DFT results

HSE06 + SOC run on copper(I) vanadate (Cu3VO4) [I-42m, tetragonal] finished: undoped Seebeck coefficient (a, 900 K) = -623 μV/K, undoped Seebeck coefficient (c, 900 K) = -488 μV/K
r2SCAN+rVV10 run on YBiOS2 [P4/nmm, tetragonal], T = 300 K finished: lattice thermal conductivity within one 100 nm grain (a) = 5.4 W/(m K), lattice thermal conductivity within one 100 nm grain (b) = 5.4 W/(m K), lattice thermal conductivity within one 100 nm grain (c) = 0.89 W/(m K)